In-Ga-Zn oxide (amorphous, 4:2:3 metal atomic ratio), O atom (bonded to 1 In, 1 Ga and 1 Zn; 3.48 Å from the defect) at an O vacancy holding one H (charge +1; as H on metal; the missing O was bonded to 2 In and 2 Zn; nearest metals In at 2.0 Å, Zn at 2.2 Å, In at 2.3 Å, Zn at 2.6 Å and In at 3.4 Å) / r2SCAN meta-GGA (remark: not checked against measurements; a learned potential made the glass; without the cell's charged background, about 0.2 eV higher per unit of positive charge; with the core hole its sign may differ) / initial-state ΔBE(O 1s) vs. the O mean in the defect-free film: -0.01 eV / initial-state O 1s core-level shift (CLS) from the same atom's binding energy in the pristine structure: -0.04 eV
In-Ga-Zn oxide (amorphous, 1:1:4 metal atomic ratio), O atom (bonded to 3 In and 1 Zn; to 3 In and 2 Zn without the defect; 3.08 Å from the defect) at an O vacancy holding two H (charge 0; as two H on metals; the missing O was bonded to 1 In and 3 Zn; nearest metals Zn at 1.9 Å, Zn at 2.1 Å, Zn at 2.3 Å, In at 2.6 Å and Zn at 3.1 Å) / r2SCAN meta-GGA (remark: not checked against measurements; a learned potential made the glass; with the core hole its sign may differ) / initial-state ΔBE(O 1s) vs. the O mean in the defect-free film: -0.17 eV / initial-state O 1s core-level shift (CLS) from the same atom's binding energy in the pristine structure: 0.16 eV
low-density amorphous structure of InGaZnO<sub>4</sub> at 5.53 grams per cubic centimetre, O atom (bonded to 4 In; 3.28 Å from the defect) at an O vacancy holding one H (charge +1; as H on metal; the missing O was bonded to 2 In, 1 Ga and 1 Zn; nearest metals Ga at 1.7 Å, Zn at 2.0 Å, In at 2.6 Å, In at 2.9 Å and Ga at 3.2 Å) / r2SCAN meta-GGA (remark: not checked against measurements; a learned potential made the glass; without the cell's charged background, about 0.2 eV higher per unit of positive charge; with the core hole its sign may differ) / initial-state ΔBE(O 1s) vs. the O mean in the defect-free film: -0.06 eV / initial-state O 1s core-level shift (CLS) from the same atom's binding energy in the pristine structure: 0.01 eV
amorphous In-Zn-O with In:Zn = 1:3, O atom (bonded to 1 In and 3 Zn; 3.88 Å from the defect) at an O vacancy holding two H (charge +2; as one H on metal and a hydroxyl; the missing O was bonded to 3 In and 1 Zn; nearest metals Zn at 2.1 Å, In at 2.1 Å, In at 2.2 Å, In at 2.7 Å and Zn at 2.8 Å) / r2SCAN meta-GGA (remark: not checked against measurements; a learned potential made the glass; without the cell's charged background, about 0.2 eV higher per unit of positive charge; with the core hole its sign may differ) / initial-state ΔBE(O 1s) vs. the O mean in the defect-free film: 0.42 eV / initial-state O 1s core-level shift (CLS) from the same atom's binding energy in the pristine structure: 0.00 eV
In-Ga-Zn oxide (amorphous, 10:1:1 metal atomic ratio), O atom (bonded to 3 In; 3.78 Å from the defect) at an O vacancy holding one H (charge -1; as H on metal; the missing O was bonded to 4 In; nearest metals In at 2.2 Å, In at 2.2 Å, In at 2.2 Å, In at 2.3 Å and In at 3.6 Å) / r2SCAN meta-GGA (remark: not checked against measurements; a learned potential made the glass; it may ionize in a larger cell; metals trap two of the electrons, and in HSE06 such forms are almost never as stable as charge +1; without the cell's charged background, about 0.2 eV higher per unit of positive charge; with the core hole its sign may differ) / initial-state ΔBE(O 1s) vs. the O mean in the defect-free film: -0.17 eV / initial-state O 1s core-level shift (CLS) from the same atom's binding energy in the pristine structure: -0.05 eV
amorphous In-Zn-O with In:Zn = 1:1, O atom (bonded to 3 In and 1 Zn; 2.50 Å from the defect) at an O vacancy (charge +2; the missing O was bonded to 4 In; nearest metals In at 2.1 Å, In at 2.3 Å, In at 2.6 Å, In at 2.7 Å and Zn at 3.0 Å) / r2SCAN meta-GGA (remark: not checked against measurements; a learned potential made the glass; includes a lasting rearrangement of the glass; without the cell's charged background, about 0.2 eV higher per unit of positive charge; with the core hole its sign may differ) / initial-state ΔBE(O 1s) vs. the O mean in the defect-free film: 0.25 eV / initial-state O 1s core-level shift (CLS) from the same atom's binding energy in the pristine structure: 0.14 eV
In-Ga-Zn oxide (amorphous, 2:1:2 metal atomic ratio), O vacancy holding two H (charge +2) / r2SCAN meta-GGA (remark: not checked against measurements; a learned potential made the glass; without the cell's charged background, about 0.2 eV higher per unit of positive charge; with the core hole its sign may differ; some sites aren't minima in HSE06) / average over 4 defect sites of the mean initial-state O 1s core-level binding-energy shift of non-hydroxyl O atoms within 4 Å of the defect, relative to the same atoms without the defect: 0.16 eV / initial-state O 1s core-electron binding energy shift (ΔCEBE) from the same atoms in the defect-free host, averaged over non-hydroxyl O within 4 Å of the defect, minimum of 4 sites sampled: 0.09 eV / O 1s core-level shift ΔE<sub>B</sub> in the initial-state approximation, averaged over O within 4 Å of the defect excluding hydroxyl groups and referenced to those atoms without the defect (highest value among 4 sites): 0.21 eV
In-Ga-Zn oxide (amorphous, 5:1:6 metal atomic ratio), O atom (neighbours Ga at 1.84 Å (which has 4 O), In at 2.13 Å (6 O), In at 2.27 Å (6 O); 3.88 Å from the defect) at an O vacancy holding one H (charge +1; as H on metal; the missing O was bonded to 1 In, 1 Ga and 1 Zn; nearest metals Ga at 1.8 Å, Zn at 2.0 Å, In at 2.5 Å, Zn at 3.3 Å and In at 3.8 Å) / r2SCAN meta-GGA (remark: not checked against measurements; a learned potential made the glass; without the cell's charged background, about 0.2 eV higher per unit of positive charge; with the core hole its sign may differ) / initial-state ΔBE(O 1s) vs. the O mean in the defect-free film: 0.08 eV / initial-state O 1s core-level shift (CLS) from the same atom's binding energy in the pristine structure: -0.17 eV